DFT results

Ti on Si sites of the (131) twin boundary in the C54 polymorph of TiSi₂, 1.37 solute atoms per nm², axes named a < b < c by RPBE (remark: not checked against measurements) → segregation energy relative to the equivalent site in bulk TiSi₂ (negative if bound), most stable site -0.91 eV